DFT results

formula	system	theory	remark	result
amorphous HfO2 with 6.7 OH per nm²	reaction O-H* + HfCp(OMe)3 → O-Hf(C5H5)(OMe)2* + MeOH (HfCp(OMe)3 = (cyclopentadienyl)trimethoxohafnium) at a full inhibitor layer of acetic acid (bound by AcOH + OH* → C2H3O2* + H2O; 6.7 per nm²), less one molecule per cell,, 1.19 nm² cell	rev-vdW-DF2//r2SCAN+rVV10	not checked against measurements; a spectator ligand has slipped on or left its metal; an unconfirmed saddle; one patch of a glass that a learned potential made; other bonds change too	apparent activation energy relative to the separated reactants 0.23 eV; activation energy Ea referenced to the adsorbed state 0.87 eV; shift of the transition-state energy by the inhibitor, inhibited less uninhibited surface, each at its best site 1.73 eV
bare tungsten(110)	reaction Hf(NMe2)4 → Hf(NMe2)3* + NMe2* (Hf(NMe2)4 = tetrakis(dimethylamido)hafnium) at a full inhibitor layer of 1-hexene (bound by BuCHCH2 → C6H11* + ½ H2; 3.4 per nm²), less one molecule per cell,, supercell area of 1.48 nm²	optB88-vdW//r2SCAN+rVV10	not checked against measurements	apparent activation energy relative to the separated reactants 0.80 eV; activation energy Ea referenced to the adsorbed state 1.96 eV; shift of the transition-state energy by the inhibitor, inhibited less uninhibited surface, each at its best site 3.76 eV; E(adsorbed products) − E(separated reactants) 0.61 eV